Q: What does LDA give for NiAs-type BaO?
A: The median energy of the optical transitions is 7.143 eV.

Task: estimate the mBJ result for YGeTaO6 (space group P312) (-2% (0001) biaxial strain).
Answer: median energy of the optical transitions 10.80 eV

Task: estimate the r2SCAN+D4 result for CdHg3MgSe5 (space group Imm2) (under 4.5 GPa).
Answer: median energy of the optical transitions 4.438 eV

Task: estimate the r2SCAN+rVV10 result for beta-SnS (+0.8% uniaxial strain parallel to [010]).
Answer: median energy of the optical transitions 2.879 eV, energy relative to the unstrained cell 0.202 meV/atom and uniaxial stress, positive in tension 0.394 GPa

Q: What does HSE06+BSE give for BaTiAs2O8 (space group C2/m)?
A: The median energy of the optical transitions is 8.067 eV.

Task: estimate the optB86b-vdW result for CaSn2Se3 (space group P-3m1).
Answer: median energy of the optical transitions 2.913 eV

Q: What does HSE06+BSE give for CaHF (space group P-43m)?
A: The median energy of the optical transitions is 7.514 eV.

Task: estimate the PBEsol result for Bi2Ge2O7 (space group C2/m).
Answer: median energy of the optical transitions 6.434 eV

Q: What does rMS-RPBEl give for MgCd2HgS4 (space group I-42m)?
A: The median energy of the optical transitions is 5.882 eV.

Task: estimate the LDA result for Xe (space group Im-3m) (under 1 GPa).
Answer: median energy of the optical transitions 9.613 eV

Task: estimate the HSE12 result for Hg4Se3S (space group Cm).
Answer: median energy of the optical transitions 5.418 eV

Q: What does TPSS give for ScCuS2O8 (space group C2/m)?
A: The median energy of the optical transitions is 10.21 eV.

Q: What does PBEsol give for AlSe (space group Pnnm)?
A: The median energy of the optical transitions is 4.684 eV.

Task: estimate the HSE06+BSE result for BaSrSb2O6 (space group Cm).
Answer: median energy of the optical transitions 5.707 eV

Q: What does Hartree-Fock give for Cu2ZnGeS4 (space group Pmn21) (under 12 GPa)?
A: The median energy of the optical transitions is 14.86 eV.

Q: What does HSE06+BSE give for Ni2In-type CaH2 (initial space group Cmcm)?
A: The median energy of the optical transitions is 4.607 eV.

Q: What does PBEsol give for Mg4ZnCdO6 (space group C2)?
A: The median energy of the optical transitions is 8.891 eV.

Task: estimate the r2SCAN+rVV10 result for H4PdO2I2 (space group Pmna) (under 2.5 GPa).
Answer: median energy of the optical transitions 2.554 eV

Task: estimate the DD-RSH-CAM result for LiAg2Cl3 (space group Cmcm).
Answer: median energy of the optical transitions 11.56 eV

Q: What does r2SCAN give for Au2AlGaSe4 (space group I-4)?
A: The median energy of the optical transitions is 3.683 eV.

Q: What does r2SCAN give for LiAgCrO4 (space group I-4) (+3.6% [001] uniaxial strain, lateral dimensions fixed)?
A: The median energy of the optical transitions is 4.587 eV, the energy relative to the unstrained cell is 3.391 meV/atom and the uniaxial stress, positive in tension is 2.315 GPa.

Task: estimate the HSE06 result for Ba2CuInO3S (space group P4/nmm) (shear strain of +3% between the [110] and [001] directions).
Answer: median energy of the optical transitions 7.784 eV

Q: What does PBEsol give for Bi2InO4F (space group C2/m) (+1.6% biaxial (001) strain at constant perpendicular cell length)?
A: The median energy of the optical transitions is 5.921 eV, the energy relative to the unstrained cell is 4.283 meV/atom and the mean in-plane stress, positive in tension is 3.696 GPa.

Task: estimate the rev-vdW-DF2 result for HgBrI (space group Cmc21) (at 4 GPa).
Answer: median energy of the optical transitions 3.949 eV

Q: What does PBEsol give for MgMoN2 (space group P63/mmc)?
A: The median energy of the optical transitions is 4.672 eV.

Task: estimate the PBEsol result for Y2VAsO8 (space group I-4).
Answer: median energy of the optical transitions 7.623 eV

Q: What does SG4 give for BaGa4O7 (space group Pmn21)?
A: The median energy of the optical transitions is 9.174 eV.

Task: estimate the GAM result for Li2SrGeSe4 (space group I-42m) (at 1.5 GPa).
Answer: median energy of the optical transitions 5.508 eV

Q: What does PBEsol give for BeZrIrAl (space group F-43m)?
A: The median energy of the optical transitions is 2.700 eV.

Q: What does mBEEF give for antimonselite (Sb2Se3)?
A: The median energy of the optical transitions is 2.873 eV.

Q: What does r2SCAN give for Zn5HgSe3Te3 (space group P3m1) (under 1 GPa)?
A: The median energy of the optical transitions is 4.950 eV.

Task: estimate the LAK result for B1 CdO.
Answer: median energy of the optical transitions 6.398 eV